Computed values

| Formula | Symmetry | System | Theory | Remark | Result |
|---|---|---|---|---|---|
| tetragonal ScBiAl2O6 | P4/mmm | at the lattice parameters of LuBiAl2O6 | DFT (r2SCAN) | doubtful | harmonic mean of the directional hole effective masses 1.532 m_0 |
| monoclinic HfSn2GeO8 | Pm | - | DFT-PBEsol | - | harmonic mean of the directional hole effective masses 2.365 m_0; Hill shear modulus 44.36 GPa; polycrystalline Young's modulus (Hill) 122.3 GPa; Poisson's ratio (Hill) 0.379; longitudinal sound velocity vl (polycrystalline) 5.901 km/s |
| orthorhombic Ta2O5 (tantala) | Cmmm | (001) plane strained biaxially by +3% | RPBE | - | harmonic mean of the directional hole effective masses 2.230 m_0 |
| Rb2PbSnF6 | P4/mmm | on the lattice of Cs2PbSnF6 | DFT (r2SCAN) | - | harmonic mean of the directional hole effective masses 0.319 m_0 |
| Mo4Se7Te | Pm | +1.5% biaxial strain in the (001) plane | PBE+D3(BJ) | - | harmonic mean of the directional hole effective masses 0.897 m_0; E(ε) − E(0) 5.459 meV/atom; average in-plane stress (tensile positive) 2.992 GPa |
| monoclinic Y3InAlN5 | Cm | - | mBJ | doubtful | harmonic mean of the directional hole effective masses 0.787 m_0 |
| orthorhombic SrTiO3 (STO) | Imma | - | DFT (r2SCAN) | doubtful | harmonic mean of the directional hole effective masses 1.268 m_0 |
| trigonal Pb6S5Se | P-3m1 | (0001) plane strained biaxially by +3% | DFT (r2SCAN) | - | harmonic mean of the directional hole effective masses 0.170 m_0 |